Calculations on BuNH2 adsorbed on amorphous SiO2 with 2.1 OSiMe3 and 2.1 OH per nm² (coverage 0.69 per nm², intact) with r2SCAN+rVV10 (remark: distant slab atoms move, so it may depend on the cell's size; one small patch, and a learned potential made the glass; the surface is metastable, as it has a lower form) yield a shortest H···N hydrogen-bond distance (surface O-H donor) of 1.58 Å and a largest Δd(C-N) on adsorption of 0.011 Å.